Computed values

| crystal | case | functional | shortest Ti_ads–F_surf bond distance [Å] | min. d(H···Cl), H-bond with surface N-H as the donor [Å] | largest-magnitude change in Ti-Cl bond length on adsorption (signed) [Å] |
|---|---|---|---|---|---|
| TiCl₄ adsorbate on an AlN(101̄0) slab whose top Al each carry one F and whose top N each carry one H | intact molecule, surface coverage 1.08 nm^-2 | r²SCAN+rVV10 | 2.26 | 2.42 | 0.133 |